DFT results

crystal, space group, method, result, experiment
LiUF5, I41/a, r2SCAN+U, magnetisation 0.26 T, -
Al1 Eu1 F6, "Fm3̄m, #225", r2SCAN, magnetisation 0.53 T, -
SrCrN3, P21/m, r2SCAN, magnetisation 0.17 T; spin polarisation at Fermi level 98 %, -
NbCoPt6, C2/m, r2SCAN, magnetisation 0.24 T; spin polarisation at Fermi level 9 %, -
K1 Se8 V5, "Cm, #8", r2SCAN, magnetisation 0.39 T, -
Cs3K(O2)3, R-3c, r2SCAN, magnetisation 0.11 T; spin polarisation at Fermi level -100 %, -
C2 Ga1 Mn6 Sn1, "P4/mmm, #123", r2SCAN, magnetisation 0.003 T; spin polarisation at Fermi level -3 %, -
Br8 Pu1 Sn2 Tl1, "P2/m, #10", r2SCAN+rVV10, magnetisation 0.14 T, -
Sr3Fe3SbSi2O14, P321, r2SCAN+U, magnetisation 0.19 T, -
NaCeSn2Br8, P2/m, r2SCAN+U, magnetisation 0.027 T, -
Cu7Mn11O24, P1, r2SCAN+U, magnetisation 0.96 T; spin polarisation at Fermi level 100 %, -
Cr6 Nb1 V5, "Immm, #71", r2SCAN, magnetisation 0.31 T; spin polarisation at Fermi level -72 %, -
Sc5 Si4, "Pnma, #62", r2SCAN, magnetisation 0.090 T; spin polarisation at Fermi level 27 %, -
ZnVO3, P-1, r2SCAN+U, magnetisation 0.17 T, -
Se8 Ta4 Ti1, "P6₃/mmc, #194", r2SCAN, magnetisation 0.034 T; spin polarisation at Fermi level 9 %, -
t-Fe₃B, "I4̄, #82", r2SCAN, magnetisation 2.15 T; spin polarisation at Fermi level -33 %, "saturation magnetisation = 1.62 T (tetragonal, 298 K)"
O6 Rh1 Sr3 Zn1, "R3̄c, #167", r2SCAN, magnetisation 0.079 T; spin polarisation at Fermi level -100 %, -
Mn1 Nb1 Ni1 Pt1, "Pmmm, #47", r2SCAN, magnetisation 0.40 T; spin polarisation at Fermi level -88 %, -
Co3Al, Pm-3m, r2SCAN, magnetisation 1.16 T; spin polarisation at Fermi level -31 %, -
Ag3 Br2 Cl6 Pd1, "C2/m, #12", r2SCAN, magnetisation 0.015 T; spin polarisation at Fermi level -24 %, -
B6 Ni21 Yb2, "Fm3̄m, #225", r2SCAN, magnetisation 0.10 T; spin polarisation at Fermi level -53 %, -
Ni2 Pt3, "P1̄, #2", r2SCAN, magnetisation 0.49 T; spin polarisation at Fermi level -58 %, -
Al1 Co4 Ti1, "F4̄3m, #216", r2SCAN, magnetisation 0.84 T; spin polarisation at Fermi level -51 %, -
Bi1 Cr1 F6, "R3̄, #148", r2SCAN+U, magnetisation 0.30 T, -
B2 Ce1 Co3, "P6/mmm, #191", r2SCAN, magnetisation 0.001 T; spin polarisation at Fermi level 40 %, -
Ca1 S8 Ti4, "R3̄m, #166", r2SCAN, magnetisation 0.065 T; spin polarisation at Fermi level 40 %, -
CoIn4, Im-3m, r2SCAN, magnetisation 0.13 T; spin polarisation at Fermi level -1 %, -
Cl6 Cs1 V2, "C2/m, #12", r2SCAN+U+rVV10, magnetisation 0.22 T; spin polarisation at Fermi level 100 %, -
La6Al2Sn, Immm, r2SCAN, magnetisation 0.028 T; spin polarisation at Fermi level 17 %, -
Ni3Ir, Pmm2, r2SCAN, magnetisation 0.71 T; spin polarisation at Fermi level -62 %, -
Co1 Mn1 Si2 Y1, "I4̄m2, #119", r2SCAN, magnetisation 0.53 T; spin polarisation at Fermi level 68 %, -
CrTeI, P3m1, r2SCAN+rVV10, magnetisation 0.39 T, -